Simulation summary

| crystal | system | functional | remark | isotropic ¹⁷O hyperfine constant A_iso [MHz] | anisotropic ¹⁷O hyperfine coupling constant b (A∥ = a + 2b) [MHz] |
|---|---|---|---|---|---|
| α-quartz silicon dioxide | nearest-neighbor B_{Si}–P_{Si} pair, charge +1, spin 1/2, about C1 symmetry, nucleus: O with 2 Si at 1.61 to 1.62 Å, 4.47 Å from the atom with the most spin | r2SCAN on HSE06 geometries | in a test radical the isotropic part was over 25% off the all-electron value | -6.36 | -5.38 |